Calculated properties

Within an optimally tuned hybrid with spin-orbit coupling, monoclinic NbSe2Br2 [No. 12] is found to have a computed E_gap of 1.67 eV.